When TiTaAu (P4/nmm) is calculated with r2SCAN meta-GGA, the titanium 3d density of states at the Fermi energy per eV per titanium atom is 1.07, the tantalum 5d density of states at the Fermi energy per eV per tantalum atom is 0.87 and the gold 5d density of states at the Fermi energy per eV per gold atom is 0.084.